Calculated properties

With r2SCAN+rVV10, we obtain for charge-compensated Al/Gd co-doped polar orthorhombic HfO2 (Pca2_1) with Al on 6.25% and Gd on 6.25% of cation sites and vacancies on 3.12% of O sites (0 GPa, Hf28Al2Gd2O62 quasirandom supercell, single configuration) (remark: not checked against measurements; the polar phase is strongly distorted) a lattice constant a of 5.196 Å, a unit-cell parameter b of 5.057 Å and a unit-cell dimension along the c axis of 5.057 Å.
With DFT (LDA), we obtain for calcium and tin co-doped AlN, hexagonal BN-like polymorph with planarity enforced, 12.5% and 12.5% of cation sites respectively (0 GPa, Al36Ca6Sn6N48 quasirandom supercell, single configuration) (remark: not checked against measurements) a lattice constant a of 3.402 Å and a unit-cell dimension along the c axis of 4.324 Å.
With DFT (LDA), we obtain for beryllium and titanium co-doped GaN, hexagonal BN-like polymorph with planarity enforced, 4.17% and 4.17% of cation sites respectively (0 GPa, Ga44Be2Ti2N48 quasirandom supercell, single configuration) (remark: not checked against measurements) a lattice constant a of 3.263 Å and a unit-cell dimension along the c axis of 4.674 Å.
With RPBE, we obtain for MoB in I41/amd an a of 3.1386 Å and a length of lattice vector c of 17.0889 Å. When MoB (I41/amd) is measured, a = 3.11, c = 16.97 Å (α, MoB type).
With r2SCAN+rVV10, we obtain for magnesium and zirconium co-doped Al0.75Sc0.25N, hexagonal BN-like polymorph with planarity enforced, 8.33% and 8.33% of cation sites respectively (0 GPa, Al28Sc12Zr4Mg4N48 quasirandom supercell, single configuration) (remark: not checked against measurements) a lattice constant a of 3.457 Å and a unit-cell dimension along the c axis of 4.334 Å.
With r2SCAN+rVV10, we obtain for Ba-doped SrTiO3 perovskite (4 Ba replacing Sr per 8 f.u.) (one quasi-random cell, (111) film clamped to the lattice of SrRuO3, space group Cc, pseudocubic axes a ≤ b ≤ c) (remark: not checked against measurements; for one orientation of the dopants) an a of 3.930 Å, a b lattice parameter of 3.930 Å, a length of lattice vector c of 3.932 Å, a volume per f.u. of 60.73 Å^3, an average M–X–M angle between connected octahedra of 174.8 ° and a maximum absolute deviation of the lattice angles α, β, γ from 90° of 0.6 °.
With DFT (LDA), we obtain for rock salt Al0.67Sc0.33N with As on 8.33% of the anion sites (0 GPa, Al32Sc16N44As4 quasirandom supercell, single configuration) (remark: not checked against measurements) a lattice constant a of 4.305 Å.
With DFT-r2SCAN, we obtain for magnesium and tantalum co-doped GaN, hexagonal BN-like polymorph with planarity enforced, 4.17% and 2.08% of cation sites respectively (0 GPa, Ga45Mg2TaN48 quasirandom supercell, single configuration) (remark: not checked against measurements) a lattice constant a of 3.318 Å and a unit-cell dimension along the c axis of 4.727 Å.